Li3CrCl6 (R-3); HSE06; highest Cr on-site moment magnitude within atom-centered spheres 2.78 μ_B